First-principles data

K2Cd(SeCN)4·2H2O (C2/c, #15) by r2SCAN+rVV10 -> Se 4p orbital occupancy per atom 4.3, Se 4p-band center vs. VBM (occupied states) -1.96 eV